Calculated properties

Calculations on ordered ZrGe0.5Si0.5O4 (space group I-4) (-3.6% [001] uniaxial strain) with HSE06@PBE yield a theoretical band gap of 6.21 eV.
Calculations on CuNi2Co2 (space group R3m) (-0.75% isotropic strain within the (0001) plane) with LDA (remark: doubtful) yield a strain normal to the (0001) plane of 0.444 %.
With SevenNet-0 (machine-learned potential), we obtain for TaK2SbO6 (space group P4/mmm) a volume of 13.1 Å³/atom.
With PBE, we obtain for PdNi (space group Pm-3m) a density of states within about 0.2 eV of the Fermi level of 1.469 states/eV per atom, a mean Fermi velocity of 2.680 10⁵ m/s, a spin polarisation near the Fermi level of -70.29 % and a largest spin moment on one atom of 0.879 μB.
Calculations on ordered Sb2Se0.5Te2.5 (space group P1) (-0.5% isotropic strain within the (010) plane) with r2SCAN+D3(BJ) yield a volume of 31.6 Å³/atom.
Calculations on WVZr (space group Imma) (-1.2% isotropic strain within the (010) plane) with PET-OMAD-S (machine-learned potential) yield an energy relative to the unstrained cell of 3.003 meV/atom and a mean in-plane stress, positive in tension of -2.574 GPa.
Calculations on PtRuBe2 (space group P4/mmm) (P = 2 GPa) with SevenNet-0 (machine-learned potential) yield a volume of 11.1 Å³/atom.
Calculations on ordered Ta0.5Nb0.5C (space group P4/mmm) (-0.75% isotropic strain within the (110) plane) with SevenNet-l3i5 (machine-learned potential) yield an energy relative to the unstrained cell of 2.957 meV/atom and a mean in-plane stress, positive in tension of -5.669 GPa.